DFT results

* amorphous InGaZnO4 of low density (5.53 g/cm³), hydroxyl's O at interstitial H (charge +1): LAK with a full core hole on r2SCAN geometries (remark: such values missed their lab check; a learned potential made the glass; some sites aren't minima in HSE06; some sites include a lasting rearrangement of the glass) onset of the O K-edge absorption (where the cross-section reaches 0.25 Mb, with 1 eV broadening, calibrated to ZnO's measured peak, mean over the 5 sites where it's bonded to 2 In and 1 Zn) 533.33 eV, onset of the O K-edge absorption (where the cross-section reaches 0.25 Mb, with 1 eV broadening, calibrated to ZnO's measured peak, mean over the 3 sites where it's bonded to 3 In) 532.95 eV, onset of the O K-edge absorption (where the cross-section reaches 0.25 Mb, with 1 eV broadening, calibrated to ZnO's measured peak, mean over the 4 sites where it's bonded to 1 In and 1 Ga) 533.27 eV, onset of the O K-edge absorption (where the cross-section reaches 0.25 Mb, with 1 eV broadening, calibrated to ZnO's measured peak, mean over the 3 sites where it's bonded to 1 In, 1 Ga and 1 Zn) 533.56 eV, centroid of the O K-edge absorption (over 528 to 548 eV, with 1 eV broadening, calibrated to ZnO's measured peak, mean over 37 sites) 539.33 eV, centroid of the O K-edge absorption (over 528 to 548 eV, with 1 eV broadening, calibrated to ZnO's measured peak, lowest of 37 sites) 538.78 eV
* WF$_{6}$ adsorbed on GaN(10$\bar{1}$0), with one F on each top Ga and one H on each top N, intact molecule, surface coverage 1.01 nm^-2: RPBE-D3//r2SCAN+rVV10 (remark: not checked against measurements) adsorption energy (negative if bound) -0.42 eV
* aqueous cleavage of the Si-O bond of Si(SiH3)3-OH (a cluster model of silicon) by acid hydrolysis with H3O⁺, microsolvated by 3 extra waters, 1 mol/L etchant, direct reaction without forming an adduct, not the most favorable path found: r2SCAN-D4/SMD//B3LYP-D4 (remark: this method missed its lab check; probably too high, as the hydronium must stay beside the bond) Gibbs energy barrier at 25 °C (largest rise from the reactants or any minimum reached first) 87.0 kJ/mol
* a-SiO$_{2}$ surface at a coverage of 4.1 OH/nm², band of the Si-O stretch of OH bonded to Si (mixed with the bend of OH bonded to Si; motion of the slab's own bonds; the higher in wavenumber of 2 such; one mode per cell) at the reacting site after the step O-H* + SiMe3(OMe) → O-SiMe2(OMe)* + CH4, computational cell 1.5 nm² in area: rev-vdW-DF2 (remark: not checked against measurements; one small patch, and a learned potential made the glass; the product may have lower forms) infrared intensity (per cell, field normal to the surface) 97 km/mol
* reaction Rh(hfac)(CO)2* → Rh(hfac)(CO)* + CO* on Rh(111) precovered with 2.5 CH3 per nm², 1.57 nm² cell, hfac: hexafluoroacetylacetonate: harmonic transition-state theory on RPBE//rev-vdW-DF2 (remark: the search may have missed a lower arrangement of the layer; may be too fast, as any rise to the separated fragments isn't counted) log10 of the forward rate constant in s⁻¹ (200 °C) 12.5, log10 of the forward rate constant in s⁻¹ (300 °C) 12.7, log10 of the forward rate constant in s⁻¹ (400 °C) 12.8, log10 of the reaction probability per collision from the gas (300 °C, if the layer doesn't block it) -3.2
* a-In–Ga–Zn–O with cation ratio In:Ga:Zn = 1:4:1, O atom (bonded to 1 In and 2 Ga; 3.34 Å from the defect) at interstitial H (charge -1; as a hydroxyl; nearest metals Zn at 2.4 Å, Ga at 2.4 Å, Ga at 2.4 Å, Ga at 2.5 Å and Ga at 2.7 Å): LAK on r2SCAN geometries (remark: such values missed their lab check; a learned potential made the glass; metals trap two of the electrons, and in HSE06 such forms are almost never as stable as charge +1; includes a lasting rearrangement of the glass) quadrupole coupling C_Q of ¹⁷O 5.11 MHz
* a Si vacancy near the interface of SiO2 on Si(111), 3.8 Å into the Si from interface 2, at a site bonded to 4 Si: HSE (remark: one site in one model; one charge is only metastable; a nearby site is lower; a lower state of another sort isn't counted; this method missed its lab check) transition level above valence band of Si (-1/-2) 1.19 eV, transition level below conduction band of Si (-1/-2) -0.07 eV, transition level above valence band of amorphous SiO2 (-1/-2) 4.84 eV, transition level below conduction band of amorphous SiO2 (-1/-2) 2.63 eV
* unmodified platinum (111), ordered monolayer of the alcohol C12H26O (R-OH → RO* + ½ H2, R = dodecyl), grafting density 5 molecules/nm², 1 per simulation cell: r2SCAN+rVV10 on rev-vdW-DF2 geometries (remark: not checked against measurements) reaction energy per molecule (from the uncoated surface and the gas, negative if favourable) -0.64 eV, work function of the uncoated surface 5.84 eV